Ca2MgAsClI2 (Pm); r2SCAN; formation enthalpy: -1.56 eV atom⁻¹
Ga2B4As3Bi3 (P3m1); HSE06; computed band gap Eg: 0.17 eV
Li2SnSe3 (Imm2); r2SCAN (remark: without LO-TO splitting); highest phonon wavenumber at q = 0 (without LO–TO splitting): 353 cm-1
wurtzite beryllium telluride; GFN1-xTB (tight binding); mean atomic volume: 21.4 A^3/atom